amorphous InGaZnO4, O atom (bonded to 4 Zn; 3.28 Å from the defect) at an O vacancy (charge +2; the missing O was bonded to 1 In, 1 Ga and 1 Zn; nearest metals Zn at 2.3 Å, In at 2.6 Å, Ga at 2.7 Å, Zn at 3.2 Å and In at 3.4 Å)
functional: HSE06 on r2SCAN geometries
remark: such values missed their lab check; a learned potential made the glass
nuclear quadrupole coupling constant C_Q of ¹⁷O: 2.53 MHz